Simulation summary

amorphous InGaZnO_x (In/Ga/Zn molar ratio 1/4/1), In atom (neighbours O at 2.13, 2.16, 2.20, 2.21, 2.21 and 2.25 Å; nearest metal Zn at 3.03 Å; 6.15 Å from the defect) at an O vacancy holding one H (charge 0; as H on metal; the missing O was bonded to 1 In and 2 Ga; nearest metals Ga at 1.7 Å, Ga at 2.1 Å, In at 3.0 Å, Ga at 3.2 Å and Ga at 3.3 Å) | LAK on r2SCAN geometries (remark: a learned potential made the glass; it may ionize in a larger cell; this form is never the stable one in HSE06) | net s spin on the atom (in its PAW sphere): 0.004 electrons | net p spin on the atom (in its PAW sphere): 0.001 electrons | net d spin on the atom (in its PAW sphere): 0.000 electrons
amorphous indium-zinc oxide (2:1 In:Zn), O atom (neighbours In at 2.12 Å (which has 5 O), In at 2.13 Å (3 O), Zn at 2.19 Å (5 O), In at 2.23 Å (6 O); 2.92 Å from the defect) at an O vacancy with one H 2.7 Å away (charge 0; as H on metal; the missing O was bonded to 3 In; the metals nearest to the vacant site are In at 1.7 Å, Zn at 2.4 Å, In at 2.5 Å, Zn at 2.5 Å and Zn at 3.2 Å) | HSE06 on r2SCAN geometries (remark: a learned potential made the glass; the structure isn't a minimum in HSE06; it may ionize in a larger cell; this form is never the stable one in HSE06) | net s spin on the atom (in its PAW sphere): 0.003 electrons | net p spin on the atom (in its PAW sphere): 0.034 electrons
amorphous Ga-Zn oxide (Ga:Zn = 1:2), O atom (neighbours Ga at 1.84 Å (which has 4 O), Ga at 1.88 Å (3 O), Ga at 1.92 Å (4 O); 3.19 Å from the defect) at an O vacancy holding one H (charge 0; as H on metal; the missing O was bonded to 1 Ga and 2 Zn; nearest metals Zn at 1.2 Å, Ga at 1.7 Å, Zn at 2.5 Å, Zn at 3.3 Å and Ga at 3.4 Å) | DFT-r2SCAN (remark: a learned potential made the glass; it may ionize in a larger cell; this form is never the stable one in HSE06) | net s spin on the atom (in its PAW sphere): 0.004 electrons | net p spin on the atom (in its PAW sphere): 0.036 electrons
amorphous Ga2O3 (a-Ga2O3), Ga atom (neighbours O at 1.88, 1.93 and 1.94 Å; H at 1.54 Å; nearest metal Ga at 2.76 Å; 1.54 Å from the defect) at an O vacancy holding one H (charge 0; as H on metal; the missing O was bonded to 3 Ga; nearest metals Ga at 1.6 Å, Ga at 1.8 Å, Ga at 2.3 Å, Ga at 3.3 Å and Ga at 3.7 Å) | HSE06 on r2SCAN geometries (remark: a learned potential made the glass; this form is never the stable one in HSE06) | net s spin on the atom (in its PAW sphere): -0.004 electrons | net p spin on the atom (in its PAW sphere): 0.024 electrons | net d spin on the atom (in its PAW sphere): 0.011 electrons
amorphous In-Ga-Zn oxide (In:Ga:Zn = 2:3:1), In atom (neighbours O at 2.05, 2.10, 2.14, 2.40 and 2.49 Å; nearest metal Ga at 3.15 Å; 2.13 Å from the defect) at an O vacancy holding one H (charge 0; as H on metal; the missing O was bonded to 2 In and 2 Ga; nearest metals Ga at 2.0 Å, In at 2.1 Å, Ga at 2.2 Å, In at 2.2 Å and Zn at 3.4 Å) | HSE06 on r2SCAN geometries (remark: a learned potential made the glass; it may ionize in a larger cell; this form is never the stable one in HSE06) | net s spin on the atom (in its PAW sphere): 0.026 electrons | net p spin on the atom (in its PAW sphere): 0.010 electrons | net d spin on the atom (in its PAW sphere): 0.003 electrons
amorphous gallium-zinc oxide (1:5 Ga:Zn), Zn atom (neighbours O at 1.86 and 1.94 Å; H at 1.65 Å; nearest metal Ga at 2.68 Å; 1.58 Å from the defect) at an O vacancy holding one H (charge 0; as H on metal; the missing O was bonded to 1 Ga and 3 Zn; nearest metals Zn at 1.6 Å, Ga at 1.9 Å, Zn at 2.3 Å, Zn at 2.3 Å and Ga at 3.2 Å) | LAK on r2SCAN geometries (remark: a learned potential made the glass; it may ionize in a larger cell; this form is never the stable one in HSE06) | net s spin on the atom (in its PAW sphere): -0.011 electrons | net p spin on the atom (in its PAW sphere): 0.005 electrons | net d spin on the atom (in its PAW sphere): 0.037 electrons
amorphous indium-zinc oxide (1:5 In:Zn), H atom (neighbours Zn at 1.71 Å (which has 3 O), Zn at 1.73 Å (4 O); nearest O at 2.61 and 2.62 Å) at an O vacancy with one H 2.1 Å away (charge 0; as H on metal; the missing O was bonded to 4 Zn; the metals nearest to the vacant site are Zn at 1.9 Å, Zn at 2.0 Å, Zn at 2.1 Å, Zn at 2.4 Å and Zn at 2.7 Å) | DFT-r2SCAN (remark: a learned potential made the glass; it may ionize in a larger cell; this form is never the stable one in HSE06) | net s spin on the atom (in its PAW sphere): 0.013 electrons
amorphous InGaZnO_x (In/Ga/Zn molar ratio 1/2/1), Ga atom (neighbours O at 1.84, 1.89, 1.94, 2.04 and 2.04 Å; nearest metal Zn at 2.83 Å; 4.02 Å from the defect) at an O vacancy with one H 2.0 Å away (charge 0; as H on metal; the missing O was bonded to 2 Ga and 1 Zn; the metals nearest to the vacant site are Ga at 1.6 Å, Zn at 2.1 Å, Ga at 2.3 Å, Ga at 3.1 Å and Zn at 3.1 Å) | LAK on r2SCAN geometries (remark: a learned potential made the glass; this form is never the stable one in HSE06) | net s spin on the atom (in its PAW sphere): 0.001 electrons | net p spin on the atom (in its PAW sphere): 0.002 electrons | net d spin on the atom (in its PAW sphere): 0.001 electrons
amorphous In-Ga-Zn oxide (In:Ga:Zn = 1:3:6), In atom (neighbours O at 2.05, 2.09, 2.10, 2.18 and 2.24 Å; nearest metal Zn at 2.98 Å; 3.6 Å from the defect) at an O vacancy holding one H (charge 0; as H on metal; the missing O was bonded to 3 In and 1 Zn; nearest metals Zn at 2.3 Å, In at 2.3 Å, In at 2.3 Å, In at 2.6 Å and In at 3.0 Å) | DFT-r2SCAN (remark: a learned potential made the glass; it may ionize in a larger cell; this form is never the stable one in HSE06) | net s spin on the atom (in its PAW sphere): 0.004 electrons | net p spin on the atom (in its PAW sphere): 0.000 electrons | net d spin on the atom (in its PAW sphere): 0.000 electrons
amorphous indium-gallium oxide (1:1 In:Ga), In atom (neighbours O at 2.04, 2.07 and 2.20 Å; nearest metal Ga at 3.03 Å; 1.58 Å from the defect) with the most spin in its sphere at an O vacancy with one H 3.2 Å away (charge 0; as H on metal; the missing O was bonded to 1 In and 2 Ga; the metals nearest to the vacant site are In at 1.6 Å, Ga at 2.0 Å, Ga at 2.7 Å, Ga at 3.5 Å and In at 3.7 Å) | LAK on r2SCAN geometries (remark: a learned potential made the glass; this form is never the stable one in HSE06) | net s spin on the atom (in its PAW sphere): 0.166 electrons | net p spin on the atom (in its PAW sphere): 0.121 electrons | net d spin on the atom (in its PAW sphere): -0.009 electrons
amorphous In-Ga oxide (In:Ga = 1:5), Ga atom (neighbours O at 1.84, 1.85, 1.88 and 1.89 Å; nearest metal In at 3.18 Å; 4.6 Å from the defect) at an O vacancy with one H 2.1 Å away (charge 0; as H on metal; the missing O was bonded to 3 Ga; the metals nearest to the vacant site are Ga at 1.7 Å, Ga at 2.2 Å, Ga at 2.4 Å, Ga at 3.2 Å and Ga at 3.4 Å) | DFT-r2SCAN (remark: a learned potential made the glass; this form is never the stable one in HSE06) | net s spin on the atom (in its PAW sphere): 0.003 electrons | net p spin on the atom (in its PAW sphere): 0.002 electrons | net d spin on the atom (in its PAW sphere): 0.001 electrons
a-InGaZnO4 model prepared by cooling at 3 K/ps, O atom (neighbours Zn at 1.92 Å (which has 4 O), In at 2.05 Å (5 O), In at 2.13 Å (6 O); 3.24 Å from the defect) at an O vacancy holding one H (charge 0; as H on metal; the missing O was bonded to 1 In, 1 Ga and 2 Zn; nearest metals Ga at 2.0 Å, In at 2.1 Å, Zn at 2.1 Å, Ga at 2.9 Å and Zn at 3.3 Å) | LAK on r2SCAN geometries (remark: a learned potential made the glass; this form is never the stable one in HSE06) | net s spin on the atom (in its PAW sphere): 0.004 electrons | net p spin on the atom (in its PAW sphere): 0.080 electrons
amorphous In-Zn oxide (In:Zn = 5:1), O atom (neighbours In at 2.04 Å (which has 3 O), In at 2.07 Å (6 O), In at 2.17 Å (6 O); 4.67 Å from the defect) at an O vacancy holding one H (charge 0; as H on metal; the missing O was bonded to 4 In; nearest metals In at 1.8 Å, In at 2.4 Å, In at 2.7 Å, In at 2.7 Å and Zn at 3.4 Å) | DFT-r2SCAN (remark: a learned potential made the glass; it may ionize in a larger cell; this form is never the stable one in HSE06) | net s spin on the atom (in its PAW sphere): 0.004 electrons | net p spin on the atom (in its PAW sphere): 0.059 electrons
amorphous indium-zinc oxide (1:1 In:Zn), O atom (neighbours Zn at 1.86 Å (which has 3 O), In at 2.06 Å (5 O), In at 2.22 Å (6 O); 3.01 Å from the defect) at an O vacancy with one H 2.7 Å away (charge 0; as H on metal; the missing O was bonded to 2 In and 1 Zn; the metals nearest to the vacant site are In at 1.7 Å, Zn at 2.1 Å, In at 2.2 Å, In at 3.1 Å and Zn at 3.7 Å) | LAK on r2SCAN geometries (remark: a learned potential made the glass; this form is never the stable one in HSE06) | net s spin on the atom (in its PAW sphere): 0.002 electrons | net p spin on the atom (in its PAW sphere): 0.032 electrons
amorphous In-Ga oxide (In:Ga = 3:1), O atom (neighbours In at 2.06 Å (which has 5 O), In at 2.07 Å (5 O), In at 2.14 Å (5 O); 1.8 Å from the defect) at an O vacancy with one H 3.2 Å away (charge 0; as H on metal; the missing O was bonded to 4 In; the metals nearest to the vacant site are In at 1.9 Å, In at 2.0 Å, In at 2.4 Å, In at 3.8 Å and In at 3.8 Å) | HSE06 on r2SCAN geometries (remark: a learned potential made the glass; it may ionize in a larger cell; this form is never the stable one in HSE06) | net s spin on the atom (in its PAW sphere): 0.006 electrons | net p spin on the atom (in its PAW sphere): 0.029 electrons
amorphous InGaZnO_x (In/Ga/Zn molar ratio 10/1/1), In atom (neighbours O at 2.10, 2.15, 2.20, 2.25 and 2.63 Å; H at 1.98 Å; nearest metal Zn at 3.07 Å; 1.98 Å from the defect) at an O vacancy holding one H (charge 0; as H on metal; the missing O was bonded to 4 In; nearest metals In at 1.9 Å, In at 2.0 Å, In at 2.5 Å, In at 2.9 Å and In at 4.1 Å) | LAK on r2SCAN geometries (remark: a learned potential made the glass; it may ionize in a larger cell; this form is never the stable one in HSE06) | net s spin on the atom (in its PAW sphere): 0.020 electrons | net p spin on the atom (in its PAW sphere): 0.019 electrons | net d spin on the atom (in its PAW sphere): 0.009 electrons
amorphous InGaZnO_x (In/Ga/Zn molar ratio 2/1/3), In atom (neighbours O at 2.20, 2.20, 2.24, 2.28 and 2.37 Å; nearest metal Zn at 2.99 Å; 2.13 Å from the defect) with the most spin in its sphere at an O vacancy with one H 2.9 Å away (charge 0; as H on metal; the missing O was bonded to 3 In; the metals nearest to the vacant site are In at 2.1 Å, In at 2.5 Å, In at 2.6 Å, Ga at 2.7 Å and Ga at 3.1 Å) | LAK on r2SCAN geometries (remark: a learned potential made the glass; the structure isn't a minimum in HSE06; it may ionize in a larger cell; this form is never the stable one in HSE06) | net s spin on the atom (in its PAW sphere): 0.161 electrons | net p spin on the atom (in its PAW sphere): 0.074 electrons | net d spin on the atom (in its PAW sphere): -0.001 electrons
amorphous InGaZnO_x (In/Ga/Zn molar ratio 1/1/2), Ga atom (neighbours O at 1.82, 1.88 and 1.91 Å; nearest metal Zn at 2.89 Å; 4.85 Å from the defect) with the most spin in its sphere at an O vacancy (charge +1; the missing O was bonded to 2 Ga and 1 Zn; nearest metals Ga at 1.9 Å, Zn at 2.3 Å, Ga at 2.4 Å, Zn at 3.1 Å and Ga at 3.5 Å) | DFT-r2SCAN (remark: a learned potential made the glass; this form is never the stable one in HSE06) | net s spin on the atom (in its PAW sphere): 0.100 electrons | net p spin on the atom (in its PAW sphere): 0.090 electrons | net d spin on the atom (in its PAW sphere): 0.012 electrons
amorphous InGaZnO_x (In/Ga/Zn molar ratio 5/1/6), Zn atom (neighbours O at 1.94, 1.99 and 2.02 Å; H at 1.58 Å; nearest metal In at 2.95 Å; 1.58 Å from the defect) at an O vacancy holding one H (charge 0; as H on metal; the missing O was bonded to 2 In and 2 Zn; nearest metals In at 1.7 Å, In at 2.1 Å, Zn at 2.5 Å, Zn at 2.7 Å and Zn at 2.9 Å) | LAK on r2SCAN geometries (remark: a learned potential made the glass; it may ionize in a larger cell; this form is never the stable one in HSE06) | net s spin on the atom (in its PAW sphere): 0.016 electrons | net p spin on the atom (in its PAW sphere): 0.016 electrons | net d spin on the atom (in its PAW sphere): 0.002 electrons
amorphous gallium-zinc oxide (5:1 Ga:Zn), O atom (neighbours Ga at 1.84 Å (which has 4 O), Ga at 1.85 Å (4 O), Ga at 1.92 Å (5 O); 2.44 Å from the defect) at interstitial H (charge 0; as unbonded H; nearest metals Zn at 2.4 Å, Ga at 2.6 Å, Ga at 2.7 Å, Ga at 2.7 Å and Ga at 2.8 Å) | DFT-r2SCAN (remark: a learned potential made the glass; this form is never the stable one in HSE06) | net s spin on the atom (in its PAW sphere): 0.004 electrons | net p spin on the atom (in its PAW sphere): 0.029 electrons
amorphous In-Ga-Zn oxide (In:Ga:Zn = 1:3:2), H atom (neighbours Ga at 1.55 Å (which has 3 O); nearest O at 2.48 and 2.49 Å) at an O vacancy with one H 3.9 Å away (charge 0; as H on metal; the missing O was bonded to 2 Ga and 1 Zn; the metals nearest to the vacant site are Zn at 1.4 Å, Ga at 1.9 Å, Ga at 2.3 Å, Zn at 3.1 Å and Zn at 3.7 Å) | LAK on r2SCAN geometries (remark: a learned potential made the glass; this form is never the stable one in HSE06) | net s spin on the atom (in its PAW sphere): 0.000 electrons
amorphous In-Ga-Zn oxide (In:Ga:Zn = 4:1:1), O atom (neighbours Ga at 1.91 Å (which has 5 O), Ga at 2.05 Å (4 O), In at 2.10 Å (5 O), In at 2.24 Å (6 O); 2.73 Å from the defect) at an O vacancy with one H 2.0 Å away (charge 0; as H on metal; the missing O was bonded to 3 In and 1 Zn; the metals nearest to the vacant site are In at 1.9 Å, Ga at 1.9 Å, In at 2.5 Å, In at 3.0 Å and Zn at 3.0 Å) | DFT-r2SCAN (remark: a learned potential made the glass; the structure isn't a minimum in HSE06; it may ionize in a larger cell; this form is never the stable one in HSE06) | net s spin on the atom (in its PAW sphere): 0.003 electrons | net p spin on the atom (in its PAW sphere): 0.035 electrons
amorphous gallium-zinc oxide (1:1 Ga:Zn), Zn atom (neighbours O at 1.94, 1.94, 1.96 and 2.06 Å; nearest metal Ga at 2.91 Å; 4.58 Å from the defect) at an O vacancy holding one H (charge 0; as H on metal; the missing O was bonded to 1 Ga and 3 Zn; nearest metals Zn at 1.9 Å, Zn at 2.1 Å, Ga at 2.1 Å, Zn at 3.0 Å and Ga at 3.3 Å) | LAK on r2SCAN geometries (remark: a learned potential made the glass; the structure isn't a minimum in HSE06; it may ionize in a larger cell; this form is never the stable one in HSE06) | net s spin on the atom (in its PAW sphere): 0.007 electrons | net p spin on the atom (in its PAW sphere): 0.001 electrons | net d spin on the atom (in its PAW sphere): 0.002 electrons
amorphous InGaZnO_x (In/Ga/Zn molar ratio 3/1/1), O atom (neighbours Ga at 1.85 Å (which has 3 O), Ga at 1.89 Å (4 O), In at 2.24 Å (4 O); 2.6 Å from the defect) at an O vacancy with one H 3.0 Å away (charge 0; as H on metal; the missing O was bonded to 2 In, 1 Ga and 1 Zn; the metals nearest to the vacant site are In at 2.0 Å, In at 2.1 Å, In at 2.5 Å, Zn at 2.6 Å and Ga at 3.2 Å) | HSE06 on r2SCAN geometries (remark: a learned potential made the glass; this form is never the stable one in HSE06) | net s spin on the atom (in its PAW sphere): 0.006 electrons | net p spin on the atom (in its PAW sphere): 0.042 electrons